Simulation summary

According to r2SCAN ΔSCF on r2SCAN+rVV10 geometries, a surface Zr atom (bonded to 6 O, and to O of the adsorbate; 1.7 Å below the adsorbate-free surface's top heavy atom) beside intact adsorbed MeOH on hydroxylated monoclinic ZrO2(-111), with 4.5 bridging OH per nm² (coverage 0.75 per nm²) (remark: its lab check passed, but had no case like this; a bond of the surface opens; less sure for a transition metal in a compound) has a core-level Zr 3d5/2 binding-energy shift (relative to the substrate's own line) of 0.05 eV, an initial-state part of the Zr 3d5/2 shift (relative to the substrate's own line) of -0.04 eV and a final-state (screening) part of the Zr 3d5/2 shift (relative to the substrate's own line) of 0.09 eV.